Simulation summary

Mn₄AuC₂As (P-6m2), neutral manganese vacancy defect (VMn) (site 2 of 2), 32-atom cell
functional: N12
average DOS within approximately ±0.4 eV of the Fermi level: 0.672 states/eV per atom
near-E_F spin polarization: -25.66 %
total spin moment per cell: 30.32 Bohr magnetons
largest local magnetic moment (spin contribution): 2.438 Bohr magnetons

Pb4CdSTe4 (R-3m), (11-20) surface, 8.8 Å film
functional: DFT-PBEsol
electron affinity χ: 3.87 eV